Q: What does HSE06 hybrid DFT give for C on Si's site near the interface of SiO2 on 4H-SiC(11-20) (6.8 Å into the 4H-SiC from interface 1, at a site bonded to 4 C) (remark: one site in one model; shallow levels aren't counted)?
A: The stable charge state across the 4H-SiC band gap is 0.00 e.